Computed values

r2SCAN predicts that zircon-type TiSiO4 has a density of 4.00 g/cm3, a formation energy ΔEcp relative to the most competing phases of 120 meV atom⁻¹ and an E_coh per atom of 6.51 eV per atom.

r2SCAN predicts that RbK2ScF6 [P21/c] has a total magnetic moment per atom of 0.00 Bohr magnetons per atom.

HSE06 gives Ba2SnAs2Se6 [P-3] a computed Eg^dir of 1.71 eV.

r2SCAN+D4 gives (SCl3)(AsF6) [P6_3] a total magnetic moment per atom of 0.00 Bohr magnetons per atom.